Calculated properties

## Sc<sub>2</sub>Rh in I4/mcm, No. 140
r2SCAN meta-GGA results
remark: the magnetic order is undecided
magnetization M: 0.08 μB per atom

## VOSe in C2/m, No. 12
r2SCAN+rVV10 results
remark: the magnetic order is undecided
magnetization M: 0.36 μB per atom

## CoNi<sub>6</sub>Ga in P4/mmm, No. 123, (001) slab
r2SCAN meta-GGA results
surface energy σ: 2.09 J/m2

## Sc<sub>2</sub>Ir<sub>2</sub>B in Pnma, No. 62
r2SCAN meta-GGA results
average volume per atom: 15.0 Å3/atom